First-principles data

At the MACE-MPA-0 (machine-learned potential) level, a (11-20)-oriented Ir2RuSi2 surface (P-3m1, trigonal) (11.9 Å slab) shows a surface energy of 2.27 J/m^2.

At the MACE-MPA-0 (machine-learned potential) level, the (001) surface of ScPd4Au5 (P-1) (18.2 Å film) shows a surface energy of 1.12 J/m^2.

According to MACE-MPA-0 (machine-learned potential), a (010)-oriented GaSr2SbP surface (P21/m, monoclinic) (8.8 Å slab) has a surface energy of 0.57 J/m^2.

According to PET-OMat-S (machine-learned potential), the (110) surface of Ti3InAl2 (P4/mmm) (8.1 Å film) has a surface energy of 1.42 J/m^2.

At the DFT-PBEsol level, the (11-20) face of cesium tribromide (CsBr3) (R-3m, rhombohedral) (16.0 Å slab) shows a surface energy of 0.08 J/m^2.

According to HISS, a (110)-oriented La2H5 surface (I41/amd, tetragonal) (7.8 Å slab) (remark: doubtful: it includes the strain energy of another functional's geometry) has a surface energy of 0.87 J/m^2.

At the DFT-PBEsol level, a (110)-oriented Al5Rh4Ti surface (P4/mmm, tetragonal) (4.2 Å slab) shows a surface energy of 2.11 J/m^2.

According to rMS-RPBEl, a (001)-oriented SnAuSb surface (Pbca, orthorhombic) (19.7 Å slab) (remark: doubtful: it includes the strain energy of another functional's geometry) has a surface energy of 0.50 J/m^2.